Computed values

compound, space group, case, theory, result
LiAlNb2O6, "Pmm2, no. 25", -, DFT (r2SCAN), unit-cell edge length a 2.978 Å; b-axis length 9.635 Å; c lattice constant 4.019 Å; crystallographic density Dx 4.546 g/cm^3; avg. NN distance rNN 1.848 Å; minimum distance from Li to its nearest neighbors 2.152 Å
RuNiGeSi, "Pm, no. 6", -2% (001) biaxial strain, DFT (PBE), unit-cell edge length a 5.564 Å; b-axis length 3.047 Å; c lattice constant 6.309 Å; crystallographic density Dx 8.089 g/cm^3; avg. NN distance rNN 2.364 Å; minimum distance from Si to its nearest neighbors 2.325 Å